Computed values

formula, space group, case, method, result
tetragonal Y5AuSe4, "I4/m, #87", -, r²SCAN+rVV10, density 6.57 g/cm³; E_compound − E_competing phases 4 meV/atom; cohesive energy (E_coh) 5.49 eV atom⁻¹; total density of states (TDOS) at EF 0.27 per eV per atom
cubic Sc3Zn3N, "Fd-3m, #227", (100) surface, r²SCAN, specific surface energy 1.80 J m⁻²